Computed values

Task: estimate the r²SCAN result for Li3Ta8Os3Ir5Sn5Ge3 in Pmm2.
Answer: magnetization M 0.00 μB per atom